DFT results

24R-SiC (space group R3m) was studied in the study of doping limits (r2SCAN, against HSE06's band edges), where its n-type doping limit below the conduction-band bottom equals -1.88 eV and its p-type doping limit above the valence-band top equals -0.63 eV.
Within the study of doping limits (r2SCAN+rVV10, against HSE06's band edges), monoclinic Hg3Ti5Br10 (space group #8) is found to have a n-type doping limit below the conduction-band bottom of 1.50 eV.
tetragonal MgBeS2 (space group #122) was studied in the study of doping limits (r2SCAN, against HSE06's band edges), where its n-type doping limit below the conduction-band bottom equals 0.17 eV and its p-type doping limit above the valence-band top equals 0.23 eV.
tetragonal Hg3ZnSe4 (space group #121) was studied in the study of doping limits (r2SCAN+rVV10, against HSE06's band edges), where its n-type doping limit below the conduction-band bottom equals -0.74 eV, its p-type doping limit above the valence-band top equals -0.13 eV and its lower doping limit equals -0.74 eV.
Within the study of doping limits (r2SCAN+rVV10, against HSE06's band edges), Cs3BiSe3 (space group P213) is found to have a n-type doping limit below the conduction-band bottom of 0.28 eV.
RbGaSe2 (space group C2/c) was studied in the study of doping limits (r2SCAN+rVV10, against HSE06's band edges), where its n-type doping limit below the conduction-band bottom equals 0.13 eV.
Within the study of doping limits (r2SCAN, against HSE06's band edges), triclinic Li6Mg6In6Te17Se (space group #1) is found to have a n-type doping limit below the conduction-band bottom of 0.92 eV, a p-type doping limit above the valence-band top of 0.82 eV and a lower doping limit of 0.82 eV.
Within the study of doping limits (r2SCAN, against HSE06's band edges), rhombohedral Ca3Ta4O12F2 (space group #166) is found to have a n-type doping limit below the conduction-band bottom of 0.60 eV and a p-type doping limit above the valence-band top of 2.40 eV.
Within the study of doping limits (r2SCAN, against HSE06's band edges), BaBi2O6 (space group P-31m) is found to have a n-type doping limit below the conduction-band bottom of -1.14 eV.
Within the study of doping limits (r2SCAN, against HSE06's band edges), orthorhombic SmBS3 (space group #33) is found to have a n-type doping limit below the conduction-band bottom of 0.94 eV, a p-type doping limit above the valence-band top of 0.47 eV and a higher doping limit of 0.94 eV.
Within the study of doping limits (r2SCAN, against HSE06's band edges), hexagonal MgZn5O6 (space group #185) is found to have a n-type doping limit below the conduction-band bottom of -1.63 eV and a p-type doping limit above the valence-band top of 0.19 eV.
Within the study of doping limits (r2SCAN+rVV10, against HSE06's band edges), β′-As2Te3 (space group #11) is found to have a n-type doping limit below the conduction-band bottom of 0.28 eV and a p-type doping limit above the valence-band top of -0.08 eV.
KAc3GeTe3 (space group R3m) was studied in the study of doping limits (r2SCAN+rVV10, against HSE06's band edges), where its n-type doping limit below the conduction-band bottom equals -0.07 eV and its p-type doping limit above the valence-band top equals 0.58 eV.
orthorhombic GeSi3 (space group #51) was studied in the study of doping limits (r2SCAN+rVV10, against HSE06's band edges), where its n-type doping limit below the conduction-band bottom equals -1.54 eV and its p-type doping limit above the valence-band top equals -1.49 eV.
tetragonal MgBeSn2P4 (space group #82) was studied in the study of doping limits (r2SCAN, against HSE06's band edges), where its n-type doping limit below the conduction-band bottom equals 0.22 eV, its p-type doping limit above the valence-band top equals 0.59 eV and its higher doping limit equals 0.59 eV.
tetragonal Tl2ZnGeTe4 (space group #121) was studied in the study of doping limits (r2SCAN+rVV10, against HSE06's band edges), where its n-type doping limit below the conduction-band bottom equals 0.02 eV.